Simulation summary

formula & space group & functional & remark & calculated band gap [eV] \\
\hline
Rb₂Ge₃O₇ & #148 & HSE06 & - & 4.6 \\
ordered AgTe₀.₅S₁.₅ & #9 & HSE06 & - & 2.3 \\
NaPrTc₂O₆ & #31 & r²SCANh & 4f levels left out & 2.4 \\
CdGaAlS₄ & #82 & an optimally tuned hybrid with spin-orbit coupling & - & 4.5 \\
Rb₂NiP₂ & #63 & HSE06 & - & 1.9 \\
LaCrSe₃ & #62 & r²SCAN+rVV10 & - & 0.3 \\
Li₂MgAs₂ & #113 & HSEsol & - & 0.0 \\
AgBi₃Te₂S₃ & #156 & PBE & - & 0.0 \\